Calculated properties

Cs2Hg2Br2ICl3 (Pm) / PBEsol+D3 (remark: doubtful: it includes the strain energy of another functional's geometry) / energy of mixing from CsHgBrI2 and CsHgBrCl2 in the P21/m structure: -10.72 meV/atom
Cs2Hg2Br2I3Cl (Pm) / PBEsol+D3(BJ) (remark: doubtful: it includes the strain energy of another functional's geometry) / energy of mixing from CsHgBrI2 and CsHgBrCl2 in the P21/m structure: 2.159 meV/atom
BrClCsHgI (#11) / PBEsol+D3(BJ) (remark: doubtful: it includes the strain energy of another functional's geometry) / energy of mixing from CsHgBrI2 and CsHgBrCl2 in the P21/m structure: -5.289 meV/atom